Crystal  Space group  Case  Method  Remark  ΔE_sub [eV]
intermetallic Sc3NiGa2Al3  P31m, #157  Hg_Ga defect, 1 out of 6  HSE  doubtful: it includes the strain energy of another functional's geometry  0.78